First-principles data

I⁺ + Bi + 2e⁻ channel in the electron ionization of gas-phase BiI by B2GP-PLYP-D3(BJ)//ωB97X-D3(BJ) (remark: not checked against measurements) => thermochemical threshold at 0 K 12.44 eV
gas-phase dissociative ionization e⁻ + Rh(MeCp)(cod) → Rh(MeCp) + cod⁺ + 2 e⁻, cod: 1,5-cyclooctadiene by PBE0-D3(BJ)//ωB97X-D3(BJ) (remark: not checked against measurements) => thermochemical threshold at 0 K 12.02 eV